According to DFT (PBEsol), TaRuCoAl in P4mm (-0.75% biaxial strain in the (001) plane) has a lowest optical-branch frequency at the BZ center (negative for an imaginary mode) of 146.3 cm^-1.